{"formula": "VTaMnGe", "sg": "#216", "case": "on the lattice of VCrMnGe", "xc": "SOGGA", "near-Fermi-level density of states (DOS, window half-width ≈ 0.2 eV) [states/eV per atom]": 1.006, "⟨vF⟩ [10⁵ m/s]": 2.918, "highest spin moment of any atom [μ_B]": 0.000}
{"formula": "PoSe3", "sg": "#229", "case": "+2.25% biaxial strain in the (001) plane", "xc": "PBEsol+SOC", "near-Fermi-level density of states (DOS, window half-width ≈ 0.2 eV) [states/eV per atom]": 0.564, "⟨vF⟩ [10⁵ m/s]": 10.37}
{"formula": "SrHg2Ga2", "sg": "#129", "case": "+1% biaxial strain in the (110) plane", "xc": "BEEF-vdW", "remark": "doubtful", "near-Fermi-level density of states (DOS, window half-width ≈ 0.2 eV) [states/eV per atom]": 0.359}
{"formula": "Zr3PtNiMnAl3", "sg": "#174", "xc": "LDA (VWN)", "remark": "doubtful", "near-Fermi-level density of states (DOS, window half-width ≈ 0.2 eV) [states/eV per atom]": 0.676}
{"formula": "ordered Sn0.5Ge0.5Pb2", "sg": "#8", "case": "-3% uniaxial strain along [010]", "xc": "PBEsol", "near-Fermi-level density of states (DOS, window half-width ≈ 0.2 eV) [states/eV per atom]": 0.223, "strain energy [meV per atom]": 3.493, "uniaxial stress (tension positive) [GPa]": -1.020}
{"formula": "Mo3Cr2", "sg": "P4/mmm", "xc": "HSE06", "near-Fermi-level density of states (DOS, window half-width ≈ 0.2 eV) [states/eV per atom]": 0.251}
{"formula": "RuPdSi", "sg": "P4/nmm", "case": "on the lattice of CoPdSi", "xc": "HSE06", "near-Fermi-level density of states (DOS, window half-width ≈ 0.2 eV) [states/eV per atom]": 0.538}
{"formula": "MnRhNiZn", "sg": "#47", "xc": "LDA", "near-Fermi-level density of states (DOS, window half-width ≈ 0.2 eV) [states/eV per atom]": 0.470, "DOS spin polarization near EF [%]": 55.05, "highest spin moment of any atom [μ_B]": 3.289, "E_MCA (positive: easy axis, negative: easy plane) [meV per atom]": -0.016, "uniaxial magnetocrystalline anisotropy constant Ku (positive for easy axis) [MJ/m³]": -0.219, "M_orb for the most magnetic atomic species [μ_B]": 0.018}
{"formula": "Co2Cu5", "sg": "R-3m", "xc": "LDA", "near-Fermi-level density of states (DOS, window half-width ≈ 0.2 eV) [states/eV per atom]": 0.531, "DOS spin polarization near EF [%]": -37.32, "highest spin moment of any atom [μ_B]": 1.558}
{"formula": "scandium phosphide", "sg": "#194", "xc": "PBEsol", "near-Fermi-level density of states (DOS, window half-width ≈ 0.2 eV) [states/eV per atom]": 0.176, "⟨vF⟩ [10⁵ m/s]": 5.041}
{"formula": "Mn8Ge", "sg": "#139", "xc": "MS-PBEl", "near-Fermi-level density of states (DOS, window half-width ≈ 0.2 eV) [states/eV per atom]": 1.033}
{"formula": "ScPtCuGa", "sg": "#216", "xc": "HSE06", "near-Fermi-level density of states (DOS, window half-width ≈ 0.2 eV) [states/eV per atom]": 0.383, "⟨vF⟩ [10⁵ m/s]": 6.953}
{"formula": "Au3Cu", "sg": "I4/mmm", "xc": "PBEsol", "near-Fermi-level density of states (DOS, window half-width ≈ 0.2 eV) [states/eV per atom]": 0.269, "⟨vF⟩ [10⁵ m/s]": 11.39, "GH [GPa]": 23.30, "VRH Young's modulus [GPa]": 66.89, "elastic constant C11 [GPa]": 185.8, "elastic constant C12 [GPa]": 178.4}
{"formula": "TiNb6In", "sg": "#38", "xc": "OFR2", "near-Fermi-level density of states (DOS, window half-width ≈ 0.2 eV) [states/eV per atom]": 0.962}
{"formula": "CeIrGa3", "sg": "#107", "xc": "HSE06", "remark": "doubtful: the cells may be in different spin or electronic states, so their differences needn't come from the stated change", "near-Fermi-level density of states (DOS, window half-width ≈ 0.2 eV) [states/eV per atom]": 0.604}
{"formula": "Sc4SbTe4", "sg": "C2/m", "case": "-1% uniaxial strain along [001]", "xc": "r2SCAN+SOC", "near-Fermi-level density of states (DOS, window half-width ≈ 0.2 eV) [states/eV per atom]": 0.323}